[DFT-r2SCAN] NbCoAl intermetallic in Imma: volume = 14 Å³ per atom